RhCp adsorbed on Rh(100)
functional: RPBE//rev-vdW-DF2
remark: the same calculation in rev-vdW-DF2 missed its lab check
formation energy (against Rh(s), CH4(g) and H2(g)): 5.62 eV

bond scission of adsorbed CH₃NH that gives CH₃* and NH* on the Al-terminated (100) surface of NiAl
functional: harmonic transition-state theory on RPBE//rev-vdW-DF2
log10 of the forward rate constant in s⁻¹ (200 °C): -7.9
log10 of the forward rate constant in s⁻¹ (300 °C): -4.1
log10 of the forward rate constant in s⁻¹ (400 °C): -1.3
log10 of the backward rate constant in s⁻¹ (300 °C, per site at unit coverages): -9.3

wurtzite ZnO(101̄0) surface, hydroxylated to 3.0 terminal OH nm⁻² and 3.0 bridging OH nm⁻², with 3.0 H₂O nm⁻², reaction O-H* + AlCl3 → O-AlCl2* + HCl (first ligand exchange), 1.34 nm² surface cell
functional: transition-state theory on ωB97M-V//r2SCAN+rVV10
remark: r2SCAN+rVV10 missed its lab check on barriers; other bonds change too; the products lie above the transition state
log10 of the rate constant of crossing the barrier in s⁻¹ (from an intermediate, 100 °C): 3.8
log10 of the rate constant of crossing the barrier in s⁻¹ (from an intermediate, 200 °C): 5.9
log10 of the rate constant of crossing the barrier in s⁻¹ (from an intermediate, 300 °C): 7.2
log10 of the rate constant of crossing the barrier in s⁻¹ (from an intermediate, 400 °C): 8.2

pristine W(110) after an uptake of 21.2 H atoms nm⁻², recoil ejection of W from the surface, outward kick perpendicular to the surface on the W atom (10 W-W plus 4 W-H surface bonds, 1.21 Å below the top atom), 0.85 nm² supercell at 0 K
functional: r2SCAN molecular dynamics
remark: this method missed its lab check on differences between elements' cohesive energies; the free atom's calculated spin isn't the real one's; it passes close to another atom; from the kinematics of one elastic head-on hit from behind, so not a sputtering threshold
minimum He ion energy to give the threshold recoil: 126 eV
minimum Ne ion energy to give the threshold recoil: 29.6 eV
minimum Ar ion energy to give the threshold recoil: 18.0 eV
minimum Kr ion energy to give the threshold recoil: 12.3 eV
minimum Xe ion energy to give the threshold recoil: 10.8 eV
minimum electron energy to give the threshold recoil: 568 keV

Si₃Ge:Tl (P-4m2, [Tl] = 7.5×10²⁰ cm⁻³, 6.25% of Ge sites), ordered alloy, neutral dopants in a periodic supercell, undoped r2SCAN lattice parameters, without SOC
functional: TASK on r2SCAN geometries
remark: not checked against measurements
Fermi level below the valence band edge (undoped host with as many holes in jellium): 0.317 eV

H₃PO₄-facilitated splitting of the Si–N linkage of SiF₃-NHSiF₃ (a molecular model of silicon nitride) by water in aqueous media, microsolvated by 3 extra waters, 1 mol/L etchant, associative route
functional: LC-ωPBE-D3(BJ)/SMD//B3LYP-D4
remark: this method missed its lab check; in ωB97M-V/SMD it lies below a neighboring minimum, so is no barrier from that side
Gibbs energy of the fourth transition state relative to the separated reactants (H transfer, 25 °C): -23.3 kJ/mol

pristine amorphous InGaZnO₄, band of the rock of CH3 bonded to Al (mixed with the Zn-O stretch of O bonded to Al and three Zn; Al-C stretch of CH3 bonded to Al; the 4th highest in wavenumber of 4 such; one mode per cell) at the reacting site before the step AlMe2* → AlMe* + Me* (earlier: AlMe3 monomer dissociates at its bond to Me), cell area 1.2 nm²
functional: DFT-PBEsol
remark: not checked against measurements; one small patch, and a learned potential made the glass; rough, from few k-points
infrared intensity (per cell, summed over both in-plane directions): 24 km/mol

amorphous In-Ga-Zn-O (In:Ga:Zn = 1:4:1), O atom (bonded to 1 In and 2 Ga; 2.61 Å from the defect) at an O vacancy holding two H (charge +2; as one H on metal and a hydroxyl; the missing O was bonded to 2 Ga and 1 Zn; nearest metals Ga at 1.9 Å, Ga at 2.2 Å, Zn at 2.6 Å, Ga at 3.0 Å and Ga at 3.6 Å)
functional: DFT-r2SCAN
remark: such values missed their lab check; a learned potential made the glass
quadrupole coupling C_Q of ¹⁷O: 5.18 MHz
field-gradient asymmetry η: 0.52

amorphous In-Ga-Zn-O (In:Ga:Zn = 1:3:2), Ga atom (bonded to 4 O at 1.83 to 1.88 Å), defect-free quenched configuration #8
functional: HSE06 on r2SCAN geometries
remark: such values missed their lab check; a learned potential made the glass
quadrupole coupling C_Q of ⁷¹Ga: 11.7 MHz

normal spinel MgAl₂O₄, Sc at the Mg position
functional: DD-RSH-CAM
remark: a further charge may be stable; this method missed its lab check
highest stable charge: 1 e
lowest stable charge: 0.00 e

ferroelectric LiTaO₃ (space group R3c, No. 161), Mg at the Li position
functional: DD-RSH-CAM
remark: this method missed its lab check
transition level below conduction band (+1/0): 0.37 eV

V segregated to the coincidence interface between Mo(001) and TiN(001), solute coverage 1 atom per 0.79 nm², 8:9 coincidence cell, 45° rotation, TiN strained -0.7% and -0.7%
functional: DFT-r2SCAN
remark: this method missed its lab check; an idealized interface, with no sites tried inside the TiN
Rice-Wang change in the work of separation per solute atom (negative if embrittling) (solute on the Mo fracture surface): 0.15 eV
change in the work of separation per area (solute on the Mo fracture surface): 0.03 J/m²

gas-phase dissociative electron attachment e⁻ + BMe2(dmae) → BMe2 + dmae⁻, dmae: 2-dimethylaminoethoxo
functional: ωB97M-V//ωB97X-D3(BJ)
remark: not checked against measurements
thermochemical threshold energy at 0 K: 4.24 eV

cubic TaN (space group Fm3̄m, No. 225), free-standing 0.74 nm diameter [100] nanowire, 18 atoms per unit cell, composition Ta₉N₉
functional: RPBE on rescaled r2SCAN geometries
remark: not checked against measurements
excess energy over the bulk crystal (0 K): 0.453 eV/atom
excess energy per nominal surface area (0 K): 1.25 J/m²

orthorhombic Hf₀.₅Zr₀.₅O₂ capacitor with TiN(111) electrodes, added F atom (bonded to 1 Zr at 2.15 Å and 3 Ti at 2.18 to 2.22 Å; 1.1 Å outside the electrode's outer plane that the polarization points towards) at F on O's site (1.1 Å outside the electrode's outer plane that the polarization points towards) in a stack
functional: DFT-r2SCAN
remark: one small model of the interface; includes a wider rearrangement of the stack; atoms move off their sites; the stack's own moments are left out
Bader charge of F (ground state): -0.84 e

cubic Fe (space group Im3̄m, No. 229), cleavage through a sheet of Al on Fe sites in the (100) plane, 3.22 Al atoms/nm² (1 per 4 primitive surface cells), charge-neutral supercell, cleaved between atomic layers 1.39 Å apart
functional: DFT-PBEsol
rigid separation energy (at a rigid opening of 0.25 Å): 0.364 J/m²
rigid separation energy (at a rigid opening of 0.45 Å): 0.985 J/m²
rigid separation energy (at a rigid opening of 0.65 Å): 1.723 J/m²
rigid separation energy (at a rigid opening of 0.9 Å): 2.634 J/m²
rigid separation energy (at a rigid opening of 1.4 Å): 3.910 J/m²
rigid separation energy (at a rigid opening of 2.2 Å): 5.011 J/m²